{"formula": "the aqueous cleavage of the Ge-O bond of Ge(OH)2F-OSiH3 (a cluster model of SiGe's oxide) by water", "case": "3 further explicit waters, in pure water, associative path", "xc": "ωB97M-V/SMD//B3LYP-D4", "remark": "this method missed its lab check", "Gibbs energy of the reactant complex relative to the separated reactants (25 °C) [kJ/mol]": 11.9, "Gibbs energy of the first transition state relative to the separated reactants (Ge-O forms, 25 °C) [kJ/mol]": 18.0, "Gibbs energy of the first intermediate relative to the separated reactants (adduct, 25 °C) [kJ/mol]": -3.0, "Gibbs energy of the second intermediate relative to the separated reactants (adduct, 25 °C) [kJ/mol]": 17.3, "Gibbs energy of the third intermediate relative to the separated reactants (adduct, 25 °C) [kJ/mol]": 16.1, "Gibbs energy of the fourth transition state relative to the separated reactants (Ge-O breaks, 25 °C) [kJ/mol]": 25.0}